Simulation summary

Ru6PtPd [Fm-3m], on the lattice of Fe6PtPd; v2-sregTM; average DOS within approximately ±0.2 eV of the Fermi level: 0.907 states/eV per atom